We ran r2SCAN+rVV10 on an unsupported 8-cation-layer (011) slab cleaved from ferroelectric o-HfO₂ (Pca21) (polar axis ∥ c, double-sided HCl adsorption at 3 per 37 Å² per face) (remark: not checked against measurements; it may have no barrier to the lower form; only metastable) and found that its mean Bader charge of H2O bound to no cations (at the polarization's positive face) is 0.05 e.